First-principles data

cubic RbCdAs (P2_13) / r2SCAN meta-GGA / magnetization M 0.00 μB per atom
tetragonal LaAlN2 (P4/nmm) / r2SCAN+rVV10 / magnetization M 0.00 μB per atom
tetragonal ordered Hf0.25Zr0.75O2 (P-4m2) / r2SCAN meta-GGA / magnetization M 0.00 μB per atom
monoclinic Y2Hf2Mo7O28 (C2/c) / r2SCAN meta-GGA / magnetization M 0.00 μB per atom
trigonal Hg4Sc3Hf6N8 (P-3m1) / r2SCAN meta-GGA / magnetization M 0.00 μB per atom
hexagonal Li8HfO6 (P6_3cm) / r2SCAN meta-GGA / magnetization M 0.00 μB per atom
tetragonal ordered Hf0.5Zr0.5C (I4_1/amd) / r2SCAN meta-GGA / magnetization M 0.00 μB per atom
Ba15Ru3O19 (Pmmm) / r2SCAN meta-GGA (remark: the magnetic order is undecided) / magnetization M 0.16 μB per atom
18H-SiC / HSE06+D3 / magnetization M 0.00 μB per atom
cubic Ti2MnCo (Fm-3m) / r2SCAN meta-GGA / magnetization M 0.00 μB per atom
orthorhombic CuAu2Hg2 (Cmmm) / r2SCAN meta-GGA / magnetization M 0.00 μB per atom
orthorhombic PdInSb (Aem2) / r2SCAN meta-GGA / magnetization M 0.00 μB per atom
MgCdPtO4 (Cc) / r2SCAN meta-GGA / magnetization M 0.00 μB per atom
YZr2NbSnC3 (P63mc) / r2SCAN meta-GGA / magnetization M 0.00 μB per atom
Ge3As4 (P-43m) / HSE06 hybrid DFT / magnetization M 0.00 μB per atom
hexagonal LaCuSi (P6_3/mmc) / r2SCAN meta-GGA / magnetization M 0.00 μB per atom
cubic Mg3GeS4 (Pm-3m) / r2SCAN+rVV10 / magnetization M 0.00 μB per atom
monoclinic LiBe2AlTe4 (Pc) / r2SCAN meta-GGA / magnetization M 0.00 μB per atom
orthorhombic LaMg10Ag2 (Fmmm) / r2SCAN meta-GGA / magnetization M 0.00 μB per atom
Mo2AuN (R-3m) / r2SCAN meta-GGA / magnetization M 0.00 μB per atom
BaInAlO4 (P63) / r2SCAN meta-GGA / magnetization M 0.00 μB per atom
orthorhombic BaTiN2 (Cmce) / r2SCAN+rVV10 / magnetization M 0.00 μB per atom
tetragonal ScHf2InN (P4/mmm) / r2SCAN meta-GGA / magnetization M 0.00 μB per atom
AcFe9Si4 (R-3m) / r2SCAN meta-GGA (remark: the magnetic order is undecided) / magnetization M 0.00 μB per atom